DFT results

## MFM capacitor at V = 0 (film: Pca21 Hf$_{0.5}$Zr$_{0.5}$O$_2$ (001), both electrodes: TiN (111) with Ti termination), 8 cation planes thick, ordered alloy, rock-salt TiN strained to fit the film, abrupt single-domain model, polarization counted from cubic fluorite, with 1/2 F added for each outermost cation at its top interface, polarized toward the top interface, at the interface that the polarization points toward
r2SCAN+rVV10 results
remark: not checked against measurements; the film reconstructed here
largest outward offset of the film's O from its terminal cation layer: 1.47 Å

## shorted FeCAP made of (001)-oriented Pca21 Hf$_{0.5}$Zr$_{0.5}$O$_2$ and W(110) electrodes, 8 cation planes thick, ordered alloy, bcc W strained to fit the film, abrupt single-domain model, polarization counted from cubic fluorite, with 1/2 H added for each outermost cation at its top interface, polarized toward the top interface, at the interface that the polarization points toward
r2SCAN+rVV10 results
remark: not checked against measurements
largest outward offset of the film's O from its terminal cation layer: 0.89 Å